- trigonal TiSi₅C₆ (space group P3m1), neutral hydrogen interstitial, 48-atom supercell, referenced to the pure elements: DFT (PBEsol) formation energy E_f 0.50 eV
- TiS2 (space group P-3m1), neutral O interstitial, 27-atom cell, S-rich: DFT-LDA (remark: doubtful: it includes the strain energy of another functional's geometry) formation energy E_f -0.80 eV
- rhombohedral Au₅Sb (space group R32), neutral vacant antimony site, 24-atom host supercell, Sb-rich regime: PET-OMAD-S (machine-learned potential) formation energy E_f 0.67 eV
- NbV3O8 (space group Cmmm), neutral O interstitial, 24-atom cell, from the pure elements: DFT (PBEsol) formation energy E_f 0.67 eV
- PtCu3Al8 (space group C222), neutral Al vacancy (next to 11 Al, 2 Cu and 2 Pt), 36-atom cell, from the pure elements: DFT (PBEsol) formation energy E_f 1.62 eV
- In3Ga2As3Sb2 (space group Cm), neutral In vacancy (next to 1 As and 3 Sb), 30-atom cell, from the pure elements: PBEsol+D3 (remark: doubtful: it includes the strain energy of another functional's geometry) formation energy E_f 1.82 eV
- YPtBi (space group R3m), neutral O interstitial, under -1.5% of biaxial strain in the (111) plane, 24-atom cell, from the pure elements: r2SCAN meta-GGA (remark: doubtful: it includes the strain energy of another functional's geometry) formation energy E_f -1.50 eV
- monoclinic In₂GaAl₂As₅ (space group Cm), neutral gallium antisite on the indium site (site 2 of 2), 30-atom supercell, referenced to the pure elements: PW91 (remark: doubtful: it includes the strain energy of another functional's geometry) formation energy E_f -0.44 eV
- ThRh3 (space group Pm-3m), neutral Th interstitial, 32-atom cell, Th-rich: r2SCAN meta-GGA (remark: doubtful) formation energy E_f 0.22 eV
- rhombohedral CdHgSSe (space group R3m), neutral sulfur antisite on the selenium site, 28-atom supercell, referenced to the pure elements: SevenNet-l3i5 (machine-learned potential) formation energy E_f 0.00 eV
- alpha-Si₃N₄ (space group P31c), neutral vacant nitrogen site (site 3 of 4), 28-atom host supercell, N-rich regime: MACE-MPA-0 (machine-learned potential) formation energy E_f 4.78 eV
- tetragonal Ti₂AlCu (space group P4/mmm), neutral titanium antisite on the copper site, 32-atom supercell, referenced to the pure elements: PET-OMat-S (machine-learned potential) formation energy E_f 0.84 eV
- Sn2SO3 (space group R-3m), neutral Sn interstitial, 24-atom cell, from the pure elements: DFT (PBEsol) formation energy E_f 1.24 eV
- monoclinic In₄GaP₅ (space group Cm), neutral vacant indium site (site 2 of 4), 30-atom supercell, referenced to the pure elements: MACE-MPA-0 (machine-learned potential) formation energy E_f 3.20 eV
- half-Heusler TiPtGe, neutral vacant titanium site, 24-atom supercell, referenced to the pure elements: PET-MAD-S 1.6 (machine-learned potential) formation energy E_f 3.42 eV
- TaSnS2 (space group P63/mmc), neutral S vacancy, 32-atom cell, from the pure elements: DFT (PBE) formation energy E_f 3.40 eV
- trigonal Ti₂CN (space group P3̄m1), neutral vacant titanium site (next to 3 C and 3 N), 48-atom supercell, referenced to the pure elements: DFT-LDA (remark: doubtful: it includes the strain energy of another functional's geometry) formation energy E_f 7.05 eV
- trigonal Cu₂Al₃ (space group P3̄m1), neutral interstitial copper, 45-atom host supercell, Al-rich regime: PET-OMat-S (machine-learned potential) formation energy E_f 0.42 eV
- WRu2IrO8 (space group Cmmm), neutral O vacancy (next to 1 Ir and 2 Ru), 24-atom cell, from the pure elements: LAK (remark: doubtful: it includes the strain energy of another functional's geometry) formation energy E_f 3.32 eV
- rhombohedral HfZr₃CN₃ (space group R3m), neutral interstitial carbon, 32-atom supercell, referenced to the pure elements: DFT (PBEsol) formation energy E_f 4.15 eV
- hexagonal WMoSe₄ (space group P6̄m2), neutral hydrogen interstitial, 24-atom supercell, referenced to the pure elements: PBE+D3(BJ) formation energy E_f 1.04 eV
- hexagonal TiB₂, neutral vacant boron site, 24-atom host supercell, B-rich regime: MACE-MPA-0 (machine-learned potential) formation energy E_f 2.77 eV
- tetragonal Hf₈N₅ (space group P4̄m2), neutral vacant nitrogen site (site 1 of 4), 26-atom host supercell, Hf-rich regime: DFT (PBEsol) formation energy E_f 0.13 eV
- tetragonal Li₆O₂ClBr (space group P4/mmm), neutral chlorine antisite on the bromine site, 40-atom supercell, referenced to the pure elements: DFT (PBEsol) formation energy E_f -0.42 eV
- monoclinic Pt₃TeS₃Se₂ (space group Cm), neutral selenium antisite on the sulfur site (site 2 of 3), 27-atom supercell, referenced to the pure elements: PET-OMat-S (machine-learned potential) (remark: doubtful: it includes the strain energy of another functional's geometry) formation energy E_f -0.01 eV
- rhombohedral InGaO₃ (space group R32), neutral vacant oxygen site (next to 2 Ga and 2 In), 40-atom supercell, referenced to the pure elements: DFT (PBEsol) formation energy E_f 3.42 eV
- Cd3ZnTe2Se2 (space group Cmm2), neutral Cd vacancy (site 1 of 2), 32-atom cell, from the pure elements: DFT (PBE) formation energy E_f 2.69 eV
- hexagonal WCrS₄ (space group P6̄m2), neutral vacant sulfur site (next to 3 Cr), 24-atom supercell, referenced to the pure elements: rVV10 (remark: doubtful) formation energy E_f 2.23 eV
- trigonal Si (space group P3̄m1), neutral interstitial silicon, 36-atom supercell, referenced to the pure elements: DFT (PBE) formation energy E_f 3.12 eV
- rhombohedral HgSnCO (space group R3m), neutral vacant mercury site, 64-atom supercell, referenced to the pure elements: DFT (PBE) formation energy E_f 2.12 eV
- Bi₂InSbTe₆, neutral vacant tellurium site (next to 2 Bi and 1 In) in a sheet, 20-atom supercell, referenced to the pure elements: DFT (PBEsol) (remark: doubtful: it includes the strain energy of another functional's geometry) formation energy E_f 1.22 eV
- tetragonal TiCo₂Al (space group P4/mmm), neutral cobalt antisite on the titanium site, 32-atom supercell, referenced to the pure elements: SevenNet-l3i5 (machine-learned potential) formation energy E_f 0.75 eV